Simulation summary

the reaction MoCl5* → MoCl4* + Cl* on Mo(110) precovered with 3.6 C2H5 per nm², 1.12 nm² cell by harmonic transition-state theory on optB88-vdW//rev-vdW-DF2 (remark: the same calculation in rev-vdW-DF2 missed its lab check on clean surfaces' barriers; only an estimate, as no saddle converged; may be too fast, as any rise to the separated fragments isn't counted; further bonds break past the saddle) → log10 γ (reaction probability per gas-phase collision with the surface, no blocking by the layer, 300 °C) 0.0
reaction Ru(C6H6)(chd)* → Ru(cyclo[CCHCHCHCHCH])(chd)* + H* on Ru(0001) precovered with 5.0 O per nm², 1.59 nm² cell, chd: 1,3-cyclohexadiene by harmonic transition-state theory on RPBE//rev-vdW-DF2 (remark: any barrier to entering the layer is left out; may be too fast, as any rise to the separated fragments isn't counted) → log10 γ (reaction probability per gas-phase collision with the surface, no blocking by the layer, 300 °C) -12.1
reaction Rh(C2H4)2(Cp)* → Rh(cyclo[CCHCHCHCH])(C2H4)2* + H* on Rh(111) precovered with 5.7 NH per nm², 1.57 nm² cell by harmonic transition-state theory on optB88-vdW//rev-vdW-DF2 (remark: the same calculation in rev-vdW-DF2 missed its lab check on clean surfaces' barriers; any barrier to entering the layer is left out; may be too fast, as any rise to the separated fragments isn't counted) → log10 γ (reaction probability per gas-phase collision with the surface, no blocking by the layer, 300 °C) -3.4
reaction Cu(acac)2* → Cu(acac)* + acac* on Al-terminated θ-CuAl2(001) precovered with 5.5 CH3 per nm², 1.83 nm² cell, acac: acetylacetonate by harmonic transition-state theory on RPBE//rev-vdW-DF2 (remark: the saddle has no imaginary mode on a rigid slab; the surface itself rearranges; the layer rearranges into a higher form than its reference, and a lower one may exist; may be too fast, as any rise to the separated fragments isn't counted) → log10 γ (reaction probability per gas-phase collision with the surface, no blocking by the layer, 300 °C) -15.2